With PBEsol, we obtain for SrTiO3 (perovskite, 8 f.u.) with Mg-for-Ti substitution (×1) and O vacancy (×1) (lowest-energy config. found, stress = 0, SG P1, pseudocubic a ≤ b ≤ c) (remark: the same calculation in PBEsol on the r2SCAN+rVV10 structure missed its lab check) an optical permittivity along a of 5.67, an optical permittivity along b of 5.66 and an optical permittivity along c of 5.70.
With PBEsol on r2SCAN+rVV10 geometries, we obtain for Be-alloyed rock-salt MgO containing 2 Be in place of Mg per 16 formula units (one quasi-random cell, (001) film at 0% biaxial strain, space group Cm, pseudocubic axes a ≤ b) (remark: this method missed its lab check) an optical permittivity along a of 3.18, an optical permittivity along b of 3.20 and an optical permittivity along c of 3.18.
Calculations on perovskite SrTiO3 ((001) film clamped to the lattice of SrVO3, space group I4cm, pseudocubic axes a ≤ b) with PBEsol on r2SCAN+rVV10 geometries (remark: this method missed its lab check) yield an optical permittivity along a of 6.23, an optical permittivity along b of 6.23 and an optical permittivity along c of 5.75.
Calculations on anatase TiO2 ((001) film clamped to the lattice of CaRuO3, space group I41/amd, the ideal anatase cell's axes a ≤ b) with LDA (remark: the same calculation in PBEsol on the r2SCAN+rVV10 structure missed its lab check) yield an optical permittivity along a of 6.92, an optical permittivity along b of 6.92 and an optical permittivity along c of 6.34.